Computed values

formula & case & theory & remark & BE(Ru 3d5/2) relative to the Fermi edge with single-line experimental calibration [eV] & ΔBE(Ru 3d5/2) vs. the substrate peak [eV] & initial-state part of BE(Ru 3d5/2) − BE(substrate Ru 3d5/2) [eV] & relaxation contribution to the Ru 3d5/2 chemical shift with respect to the substrate peak [eV] \\
\hline
Ru(0001)-p(2×2)-O (θ = 1/4, hcp sites) & surface Ru atom (bonded to O and 9 Ru, and to In of the adsorbate; 1.2 Å below the adsorbate-free surface's top heavy atom; one of 3 alike) beside intact adsorbed InCl3, 0.99 nm⁻² coverage & r2SCAN ΔSCF on r2SCAN+rVV10 geometries & its lab check passed, but had no case like this; partly dissociated, with a bond stretched by over 18%; at best metastable, as a reacted form is lower & 280.01 & 0.01 & 0.10 & -0.09 \\